Calculated properties

| Compound | System | Method | Remark | Core-level Hf 4f7/2 binding-energy shift (relative to the substrate's own line) [eV] |
|---|---|---|---|---|
| clean (001)-oriented monoclinic HfO2 surface | surface Hf atom (bonded to 5 O, and to 2 F of the adsorbate; 0.8 Å below the adsorbate-free surface's top heavy atom) beside intact adsorbed WF6, adsorption density 0.95 nm⁻² | PBEsol ΔSCF on r²SCAN+rVV10 geometries | its lab check passed, but had no case like this; the surface is metastable, as it has a lower form; at best metastable, as a reacted form is lower; a bond of the surface opens; less sure for a transition metal in a compound | 0.26 |